DFT results

GGA-PBEsol run on monoclinic In3GaAl2P6 (Cm) finished: formation enthalpy = -0.35 eV per atom
DFT-LDA run on tetragonal BaAg2Zn2 (I4/mmm) (remark: doubtful: it includes the strain energy of another functional's geometry) finished: formation enthalpy = -0.16 eV per atom
SevenNet-0 (machine-learned potential) run on Ca6Sc2Cu3Au5 (I4mm) finished: formation enthalpy = -0.57 eV per atom
vdW-DF2 run on YO2 (C2/m) (remark: doubtful: it includes the strain energy of another functional's geometry) finished: formation enthalpy = -3.35 eV per atom
HSE run on tetragonal HfPd5In4 (P4/mmm) (remark: doubtful: it includes the strain energy of another functional's geometry) finished: formation enthalpy = -0.75 eV per atom
MACE-MPA-0 (machine-learned potential) run on tetragonal La2YNi2B2N3 (I4/mmm) finished: formation enthalpy = -1.11 eV per atom
GGA-PBEsol run on SrMgPd (Pnma) finished: formation enthalpy = -0.52 eV per atom
GGA-PBEsol run on trigonal Ta2MoAl8Ni (P3m1) finished: formation enthalpy = -0.25 eV per atom
MACE-MPA-0 (machine-learned potential) run on orthorhombic Ag5CuAu2 (Pmm2) finished: formation enthalpy = 0.00 eV per atom
GGA-PBEsol run on trigonal Rh5Co7 (P3m1) finished: formation enthalpy = 0.07 eV per atom
SevenNet-l3i5 (machine-learned potential) run on W2Co (I4/mcm) finished: formation enthalpy = -0.11 eV per atom
r²SCAN+rVV10 run on rhombohedral MgSnGe2O6 (R3), two-dimensional crystal, 1-layer slab finished: formation enthalpy = -1.89 eV per atom